substrate-free HfO2 film 6 cation layers thick, cut parallel to the (-111) plane of the monoclinic P21/c crystal, with 2 H2O taken up on each face, doped with 1 Al for Hf and 1 interstitial H per 44 Å² cell, dopants in the outermost cation layer | LDA on r²SCAN+rVV10 geometries (remark: not checked against measurements) | solution energy (taking up corundum and H2O and giving off monoclinic HfO2) 0.258 eV per Al